RPBE predicts that the Σ59 (553)[1-10] symmetric tilt grain boundary in fcc Cu (cutoff 450 eV, 50-site bicrystal, shortest transverse dimension 2.5 Å, GBs spaced 12 Å, strained in tension along the normal at 0 K with transverse lattice vectors frozen) (remark: not checked against measurements; usually a few % past an instability) has an ideal tensile strength (the highest normal stress) of 9.5 GPa. RPBE predicts that hafnium oxide (HfO2) (Pca21, orthorhombic) (polar orthorhombic structure with a > c > b, pulled along [001], all other stress components relaxed to zero) (remark: the same calculation in r2SCAN missed its lab check; the functionals may not fail in the same way; the crystal gives way abruptly) has an ideal tensile strength (first peak of the true stress) of 15.0 GPa. GGA-PBEsol predicts that TaAl3 (I4/mmm) (D022 structure, under a constant hydrostatic pressure of 8 GPa, in tension along [001], other stresses relaxed, stress and strain counted from the hydrostatic state) (remark: not checked against measurements; in r2SCAN an instability sets in before the peak) has an ideal tensile strength (first peak of the true stress) of 40.3 GPa and an engineering tensile strain at the peak stress of 27.5 %. GGA-PBEsol gives ruthenium silicide (RuSi) (Pm-3m, cubic) (stretched along [100] with all other stress components relaxed to a constant 4 GPa hydrostatic pressure, stress and strain in excess of their hydrostatic values) (remark: not checked against measurements; in r2SCAN an instability sets in before the peak) an ideal tensile strength (first peak of the true stress) of 28.8 GPa and an engineering tensile strain at the peak stress of 10 %. r²SCAN predicts that bulk bcc W without defects (tensile strain along the normal of (112), 0 K, laterally clamped with no shear, minimum cell that admits no slip) (remark: not checked against measurements) has an ideal tensile strength (the highest normal stress) of 51.6 GPa. HSE06 on r²SCAN geometries gives an ordered alloy with Sb on 1 of 8 P sites in indium phosphide (InP) (F-43m, cubic) (neutral In8P7Sb supercell, space group F-43m, uniaxial tension along [111], all other stress components relaxed) (remark: not checked against measurements; a rough estimate, from a coarse k-mesh; earlier instabilities weren't tested) an ideal tensile strength (estimated at r2SCAN's peak strain) of 11.3 GPa. GGA-PBEsol gives BAs (F-43m, cubic) (stretched along [100] with all other stress components relaxed to a constant 8 GPa hydrostatic pressure, stress and strain in excess of their hydrostatic values) (remark: not checked against measurements) an ideal tensile strength (first peak of the true stress) of 59.7 GPa and an engineering tensile strain at the peak stress of 30 %. GGA-PBEsol gives an ordered alloy with Mn on 1 of 16 Ru sites in Ru (P63/mmc, hexagonal) (neutral Ru15Mn supercell, space group P-6m2, uniaxial tension along [0001], all other stress components relaxed) (remark: not checked against measurements; earlier instabilities weren't tested; the pure host has one before its peak) an ideal tensile strength (first peak of the true stress) of 41.3 GPa, an engineering tensile strain at the peak stress of 11.1 % and a change in the ideal tensile strength from the pure host's of -13.3 %.